Calculated properties

compound & symmetry & case & theory & remark & E$_{vac}$ − E$_{CBM}$ [eV] \\
\hline
Mo2SSeTe2 & Cm & sheet, 3 layers & r2SCAN meta-GGA & doubtful & 4.2 \\